Calculated properties

[r²SCAN] ordered AlSb0.125As0.875 [F-43m], Ti interstitial, atomically ordered alloy: shortest Ti–Al bond length, q = +2 = 2.68 angstrom, shortest Ti–Al bond length, q = +1 = 2.64 angstrom